First-principles data

r2SCAN-D4//ωB97X-D3(BJ) gives the gas-phase dissociative electron attachment e⁻ + nBuSH → nBu + SH⁻ (parent molecule: 1-butanethiol) (remark: not checked against measurements) an E_th (thermochemical, 0 K) of 0.69 eV.
HSE06 ΔSCF on r2SCAN geometries gives Ge on Zr's site next to interstitial O in monoclinic ZrO2 (space group P21/c) (charge +2, on the O site with 3 Zr at 2.05 to 2.16 Å, atom: Zr with 8 O at 2.06 to 2.34 Å, 2.3 Å from the defect) (remark: such values missed their lab check, which had only other elements) a ΔE_B(Zr 3d) relative to the perfect crystal of 0.57 eV.
r2SCAN + Boltzmann transport with a constant mean free path predicts that L12 MgAg3 (r2SCAN-relaxed structure) (remark: not checked against measurements) has a three-axis-averaged transverse orbital Δρ/ρ(0) at Bℓ = 100 T nm (ℓ the mean free path) of 2.5 %, a three-axis-averaged transverse orbital Δρ/ρ(0) at Bℓ = 1000 T nm (ℓ the mean free path) of 40 %, a longitudinal orbital MR (three-axis average, field × mean free path = 100 T nm) of 1.1 % and a longitudinal orbital MR (three-axis average, field × mean free path = 1000 T nm) of 14 %.
r2SCAN+rVV10 predicts that the ligand transfer Cl* + Hhfac → hfac* + HCl, which hands hfac to a top Mg atom (originally bonded to 5 Cl) on MgCl2(10-14) (1.56 nm² cell) (remark: not checked against measurements) has a ΔE_ads before reaction (negative if bound) of -0.88 eV, a reaction energy from the separated reactants to the separated products of 0.01 eV, a reaction energy from the separated reactants to the adsorbed products, before desorption of -0.23 eV and a desorption energy (E_des) of the gas-phase product of 0.24 eV.
r2SCAN predicts that a Ga atom (bonded to 4 O; 3.42 Å from the defect) at an O vacancy holding two H (charge +2; as one H on metal and a hydroxyl; the missing O was bonded to 2 Ga and 2 Zn; nearest metals Ga at 1.8 Å, Ga at 1.9 Å, Zn at 2.6 Å, Zn at 3.4 Å and Zn at 3.6 Å) in low-density non-crystalline InGaZnO4 (mass density 5.24 g/cm³) (remark: such values missed their lab check; a learned potential made the glass; includes a lasting rearrangement of the glass) has a nuclear quadrupole coupling constant C_Q of ⁷¹Ga of -11.3 MHz and an EFG tensor asymmetry of 0.54.
ωB97M-V//PBE0-D3(BJ) predicts that gaseous PtMe2(PMe3)2 has a ground-state spin multiplicity of 1.
harmonic transition-state theory on r2SCAN+rVV10//rev-vdW-DF2 predicts that CCOH(a) → CCO(a) + H(a) on the Ru(10-15) facet (remark: the same calculation in rev-vdW-DF2 missed its lab check on barriers) has a log10(k_1/s⁻¹), forward step, T = 200 °C of 2.2, a log10(k_1/s⁻¹), forward step, T = 300 °C of 4.1, a log10(k_1/s⁻¹), forward step, T = 400 °C of 5.4 and a log10 of the reverse reaction rate per site in s⁻¹ at unit coverages and 300 °C of -1.1.
HSE06 gives Ga on N's site in wurtzite GaN (space group P63mc) (charge +2, spin 1, about C3v symmetry, nucleus: N with 4 Ga at 1.92 to 1.96 Å, 3.3 Å from the atom with the most spin, mean of 3 alike) a l = 1 component of the spin population in the atom's PAW sphere of 0.023 electrons.
r2SCAN on HSE06 geometries predicts that the point defect Vac_Y in cubic Y2O3 (charge +2, spin 3/2, on the Y site with 6 O at a mean 2.28 Å, about C2 symmetry, nucleus: O with 1 O at 1.32 Å and 2 Y at 2.57 to 2.62 Å, 3.67 Å from the atom with the most spin, mean of 2 alike) (remark: the state is in doubt; the ground state is unsure; the sign means little, as η is near 1) has a ¹⁷O quadrupole coupling constant of 14.7 MHz.
r2SCAN+rVV10 predicts that the etch step (*O)3SiH + HF(g) + NH3(g) → (*O)2SiHF + *OH + NH3(g) (HF breaking the Si-O back bond, with NH3 as the proton's relay) on α-cristobalite SiO2(101) with 4.9 Si-H per nm² (periodic slab with a lateral area of 1.63 nm²) (remark: the saddle covers only a later part of the step) has an outward dipole moment of the cell at the TS relative to the unreacted surface of 0.34 e Å.
optB88-vdW//rev-vdW-DF2 predicts that surface decomposition of SiClF* to SiF* + Cl* on the Si termination of tetragonal-phase MoSi2(112) (remark: not checked against measurements; the surface itself rearranges) has a surface reaction energy ΔE, each adsorbate in its own cell of -0.10 eV.
DD-r2SCAN gives the point defect Co_Hf in monoclinic HfO2 (space group P21/c, no. 14) (N↑ − N↓ equivalent to 5 μB at q = 0 and 4 μB at q = -1) (remark: the same atoms are lower as another defect) an ε(-1/0) − E_v of 1.34 eV and an E_c − ε(-1/0) of 5.24 eV.
RPBE on rescaled rev-vdW-DF2 geometries gives one Ge atom filling a single Si vacancy in the top atomic layer of the Si-terminated (011) facet of PtSi (indexed with b < a < c) (remark: the same calculation in rev-vdW-DF2 missed its lab check on pure metals) a substitution energy of Ge for Si relative to bulk Ge and bulk Si of -0.25 eV and a segregation energy relative to the equivalent site 5.1 Å below the surface (negative if this site is favored) of -0.75 eV.
ωB97X-D3(BJ) predicts that gaseous SnH(NH2)3⁺ (doublet, cation of: triamidohydridotin) has a Sn partial atomic charge (Hirshfeld) of 0.77 e, a Hirshfeld charge of the lone H atom attached to the central Sn atom of -0.02 e, a least positive Hirshfeld partial charge on an amido (NH2) ligand of -0.06 e, a maximum Hirshfeld charge among the amido ligands of 0.36 e, a Hirshfeld atomic spin population of tin of 0.03 and a net Hirshfeld spin population at the lone H ligand of the central Sn of 0.00.
LAK on r2SCAN geometries gives heavily doped GaAs (F-43m) with 1.56% substitution of Ga by Cd ([Cd] = 3.4×10²⁰ cm⁻³) (without spin-orbit coupling, periodic arrangement of neutral dopant atoms, undoped bulk r2SCAN cell dimensions) (remark: not checked against measurements) a ratio of free-hole concentration to dopant concentration of 1.
LAK ΔSCF on r2SCAN geometries gives a Ga atom (neighbours O at 1.86, 1.86 and 1.87 Å; H at 1.53 Å; nearest metal Zn at 2.88 Å; 1.53 Å from the defect) at interstitial H (charge -1; as H on metal; nearest metals Ga at 1.5 Å, Ga at 2.3 Å, Zn at 2.5 Å, Zn at 3.0 Å and Ga at 3.1 Å) in amorphous In-Ga-Zn oxide (In:Ga:Zn = 1:1:4) (remark: not checked against measurements; a learned potential made the glass; usually not the lowest form at this charge; without the cell's charged background, about 0.2 eV higher per unit of positive charge) a Ga 2p chemical shift in binding energy, referenced to the average of all Ga sites in the defect-free film of -0.36 eV.